{"compound": "KS2", "space_group": "I-42d", "method": "r2SCAN+rVV10", "electron band mass [m_e]": 4.80}
{"compound": "rhombohedral SrNi₂Rh", "space_group": "R3̄m, #166", "method": "r2SCAN", "mean atoms-in-molecules (AIM) basin volume for Sr [Å3]": 20.1, "mean atoms-in-molecules (AIM) basin volume for Ni [Å3]": 16.4, "mean atoms-in-molecules (AIM) basin volume for Rh [Å3]": 24.1}
{"compound": "monoclinic La₂Mn₂Si₂N", "space_group": "C2/m, #12", "method": "r2SCAN", "La 5d contribution to N(EF) in states per eV per La atom": 0.39, "La 4f contribution to N(EF) in states per eV per La atom": 0.038, "Mn 3d contribution to N(EF) in states per eV per Mn atom": 0.32, "Si 3p contribution to N(EF) in states per eV per Si atom": 0.12, "N 2p contribution to N(EF) in states per eV per N atom": 0.046}
{"compound": "monoclinic La₆SnAs₂Se₃", "space_group": "C2/m, #12", "method": "r2SCAN+rVV10", "Se 4p-band center vs. EF (occupied states) [eV]": -4.12}
{"compound": "rhombohedral Sr₃LaRhO₆", "space_group": "R3̄c, #167", "method": "r2SCAN", "mean net atomic charge of Sr from Bader analysis [e]": 1.59, "mean net atomic charge of La from Bader analysis [e]": 1.95, "mean net atomic charge of Rh from Bader analysis [e]": 1.18, "mean net atomic charge of O from Bader analysis [e]": -1.31}
{"compound": "monoclinic RaV₁₂S₁₆", "space_group": "Cm, #8", "method": "r2SCAN", "nearest-neighbour V–S distance [angstrom]": 2.38, "nearest-neighbour Ra–S distance [angstrom]": 3.20}
{"compound": "NiPt3", "space_group": "Cmmm", "method": "r2SCAN", "N(EF) with SOC [per eV per atom]": 0.90, "cohesive energy with SOC [eV/atom]": 5.08}
{"compound": "cubic Ca₃Fe₄Si₄", "space_group": "I4̄3m, #217", "method": "r2SCAN", "N(EF) [per eV per atom]": 0.71}
{"compound": "orthorhombic Sr₃Al₂Sn₂", "space_group": "Immm, #71", "method": "r2SCAN", "real dielectric function ε1(633 nm)": 11, "imaginary part of the dielectric constant at a wavelength of 633 nm": 16}
{"compound": "RbSmCdCl6", "space_group": "P-31c", "method": "r2SCAN+rVV10", "formation energy from the elements [eV/atom]": -2.18}
{"compound": "tetragonal V₃P", "space_group": "P4₂/n, #86", "method": "r2SCAN", "V/N [Å3/atom]": 12.7}
{"compound": "rhombohedral Pd₃ZnIn₃", "space_group": "R3̄m, #166", "method": "r2SCAN", "N(EF) [per eV per atom]": 0.39}
{"compound": "Co2PdSn4", "space_group": "R-3m", "method": "r2SCAN", "bulk elastic modulus [GPa]": 106}
{"compound": "hexagonal Pt₂Zn₃Ge₂", "space_group": "P6₃/mmc, #194", "method": "r2SCAN", "N(EF) [per eV per atom]": 0.25}
{"compound": "monoclinic MgSbS₂Br", "space_group": "C2/m, #12", "method": "r2SCAN+rVV10 shifted to the HSE06 gap", "calculated absorption onset energy minus bandgap [eV]": 0.12, "direct optical absorption onset E_onset at 10 μm⁻¹ [eV]": 3.40, "589 nm absorption coefficient due to k-conserving transitions [per μm]": 0.00, "ideal solar cell efficiency for a 0.5 μm thick absorber with direct absorption only [%]": 7.5}
{"compound": "orthorhombic Sr₂BeZrS₅", "space_group": "Cmc2₁, #36", "method": "HSE06", "calculated energy gap [eV]": 1.74}
{"compound": "CdCl2-type cadmium dibromide", "method": "r2SCAN+rVV10 shifted to the HSE06 gap", "refractive index in the long-wavelength limit": 1.99, "high-frequency dielectric constant": 3.97, "refractive index at 589 nm": 2.05, "long-wavelength refractive-index anisotropy": 0.031, "optical anisotropy Δn (589 nm)": 0.033, "Abbe number Vd": 26, "lab value": "refractive index 2.027 (at 589 nm, middle principal value)"}
{"compound": "tetragonal DyNi₂Ge₂", "space_group": "I4/mmm, #139", "method": "r2SCAN", "principal EFG component Vzz at the Ni site [×10²¹ V/m²]": 0.63, "EFG asymmetry parameter η at the Ni site": 0.00, "Ni quadrupolar coupling constant CQ (absolute value) [MHz]": 2.48, "max. NQR freq. (Ni) [MHz]": 1.24, "principal EFG component Vzz at the Ge site [×10²¹ V/m²]": 7.63, "EFG asymmetry parameter η at the Ge site": 0.00}
{"compound": "Hf3Co6Ga2", "space_group": "Im-3m", "method": "r2SCAN", "principal EFG component Vzz at the Hf site [×10²¹ V/m²]": 3.29, "EFG asymmetry parameter η at the Hf site": 0.00, "Hf quadrupolar coupling constant CQ (absolute value) [MHz]": 268, "max. NQR freq. (Hf) [MHz]": 57.4, "principal EFG component Vzz at the Co site [×10²¹ V/m²]": -1.87, "EFG asymmetry parameter η at the Co site": 0.39}
{"compound": "K2YCrSe4", "space_group": "P2/m", "method": "r2SCAN+rVV10", "E_above_hull [meV per atom]": 60, "E_coh per atom [eV/atom]": 4.13, "mass per unit volume [g/cm3]": 4.27}
{"compound": "trigonal RuIrF₆", "space_group": "P312, #149", "method": "r2SCAN", "mean atoms-in-molecules (AIM) basin volume for Ru [Å3]": 12.1, "mean atoms-in-molecules (AIM) basin volume for Ir [Å3]": 13.5, "mean atoms-in-molecules (AIM) basin volume for F [Å3]": 11.5}
{"compound": "ScMg5Ag6", "space_group": "Immm", "method": "r2SCAN", "plasma frequency [eV]": 5.23, "√⟨v_F²⟩ [×10⁵ m/s]": 7.02, "interconnect figure of merit ρλ [×10⁻¹⁶ Ω m²]": 13.5, "smallest principal plasma frequency [eV]": 4.75, "maximum Drude plasma frequency [eV]": 5.50, "figure of merit ρλ along the optimal transport axis [×10⁻¹⁶ Ω m²]": 12.5}
{"compound": "fresnoite-type barium titanium germanate", "space_group": "P4bm, #100", "method": "r2SCAN shifted to the HSE06 gap", "direct optical absorption onset E_onset at 1 μm⁻¹ [eV]": 5.69, "calculated absorption onset energy minus bandgap [eV]": 0.09, "direct optical absorption onset E_onset at 10 μm⁻¹ [eV]": 6.11, "589 nm absorption coefficient due to k-conserving transitions [per μm]": 0.00, "ideal solar cell efficiency for a 0.5 μm thick absorber with direct absorption only [%]": 0.0}
{"compound": "orthorhombic CaAu₂Ga₅", "space_group": "Immm, #71", "method": "r2SCAN", "spectral width of the hyperbolic regime [eV]": 0.00, "average interband contribution to Im(ε) in the 800–2500 nm range": 47}